Computed values

Si substituting for P in a sheet of Ge2PBr (under +2% of biaxial strain in its plane, 1 in 8) was studied in DFT-PBEsol, where its substitution energy equals 1.1 eV.

The (100) facet of CuF8Rh (#44) (9.3 Å film) was studied in DFT-PBEsol, where its magnetization M equals 0.3 μB per atom.

Within SevenNet-0 (machine-learned potential), chlorine substituting for oxygen (ClO) (next to 1 Sc and 2 Ta) in scandium tantalate (#119) (1 in 20) is found to have a substitution energy of 2.9 eV.

Within PBE+D3, the (110) surface of GeSiO4 (C2221) (10.1 Å film) is found to have an E_vac − E_VBM of 8.3 eV.